First-principles data

Bi1 Sb3 Se3 Te3, two-dimensional crystal, +1.2% in-plane biaxial strain; PBEsol (remark: doubtful); valence band maximum below the vacuum level: 5.06 eV
Br2 Sn1, two-dimensional crystal; HSE06; valence band maximum below the vacuum level: 6.93 eV